crystal	space group	case	functional	remark	result
Mg<sub>6</sub>SeTe<sub>5</sub>	R3	under biaxial strain of +1% in the (10-10) plane	rev-vdW-DF2	-	calculated smallest direct gap 2.125 eV
Pt<sub>5</sub>CdP	P4/mmm	-	DFT-PBEsol	-	density of states within about 0.2 eV of the Fermi level 0.439 states/eV per atom
SnCd<sub>4</sub>S<sub>5</sub>	I4/mmm	at 2 GPa	DFT-r2SCAN	-	change in volume -2.516 %
BaBO<sub>3</sub>	P1	at 3 GPa	DFT-PBEsol	-	lowest optical phonon at the zone centre (negative if imaginary) 59.61 cm⁻¹; mean electronic relative permittivity 3.179; long-wavelength refractive index (mean over directions) 1.783
TaS<sub>2</sub>H	R3m	-	MS-PBEl	doubtful	mean electron mass 0.64 electron masses
NiRu<sub>2</sub>Mo	P4/mmm	-	r2SCAN+rVV10	-	volume 13 Å³ per atom
HgPb<sub>2</sub>SeS<sub>2</sub>	C2/c	-	DFT-PBEsol	doubtful	lattice constant b 12.55 Å
Ti4Nb4Se3S	I4mm	-	r2SCAN+D3(BJ)	-	density 6.449 g/cm³; mean distance to the nearest neighbour 2.604 Å; lattice constant a 4.724 Å; lattice constant c 19.20 Å; mean distance from Se to its 5 nearest neighbours 2.617 Å; mean distance from S to its 5 nearest neighbours 2.512 Å
CdSiN<sub>2</sub>	I-42d	under biaxial strain of -2.25% in the (001) plane	PET-OMAD-S (machine-learned potential)	-	volume 12 Å³ per atom
RhPtLa<sub>2</sub>P<sub>2</sub>	P-6m2	-	optB86b-vdW	-	density of states within about 0.2 eV of the Fermi level 0.368 states/eV per atom
MgCdZn2O4	P-42m	-	DFT-PBEsol	-	hole mass (harmonic mean over directions) 0.481 m_e; shear modulus (Hill average) 32.50 GPa; Young's modulus (Hill average) 89.84 GPa; elastic constant C11 149.5 GPa; elastic constant C12 117.1 GPa
ordered GaP<sub>0.5</sub>As<sub>0.375</sub>Sb<sub>0.125</sub>	P3m1	-	r2SCAN+rVV10	doubtful: the gap is so narrow that the bands may be crossed or inverted	calculated smallest direct gap 0.043 eV